Calculated properties

| formula | space group | case | method | remark | axial ¹⁸⁷Re hyperfine coupling b (A∥ = a + 2b) [MHz] |
|---|---|---|---|---|---|
| AlN | - | rhenium atom occupying an aluminum lattice site (Re(Al)), charge +3, spin 1/2, about Cs symmetry, nucleus: Re with 4 N at 1.85 to 1.89 Å, part of the defect and with the most spin | PBEsol on HSE06 geometries | transition-metal guests' couplings missed their lab check; the orbital term is left out, and may be large | 178 |
| β-Si3N4 | P63/m | Re on Si's site, charge +1, spin 1, about Cs symmetry, nucleus: Re with 4 N at 1.85 to 1.94 Å, part of the defect and with the most spin | PBEsol on HSE06 geometries | transition-metal guests' couplings missed their lab check; the orbital term is left out, and may be large | 68.4 |